First-principles data

Within r2SCAN+rVV10, Ni2InSb3 (Pm) is found to have a crystal density of 7.34 g cm⁻³, a decomposition energy (negative if stable) of 64 meV atom⁻¹, a cohesive energy per atom of 3.66 eV per atom and a DOS at the Fermi level of 0.39 per eV per atom.
Within r²SCAN, Al2 O5 Si1 (C2/m, #12) is found to have a shear elastic modulus of 119 GPa and an E-modulus of 300 GPa. Experimentally, Al2 O5 Si1 (sillimanite, Pnma) has a shear modulus of 91.5 GPa (single crystal, 298 K, isotropic aggregate value) and a Young's modulus of 236 GPa (single crystal, isotropic average).